First-principles data

* C on Si's site with added H near the interface of nitrided SiO2 on 4H-SiC(11-20), site 0.9 Å into 4H-SiC from slab interface 1: HSE06 (remark: one site in one model; not checked against measurements) binding energy (positive if bound) relative to interstitial H 6.8 Å into the 4H-SiC (Fermi level at the CBM of 4H-SiC) 2.32 eV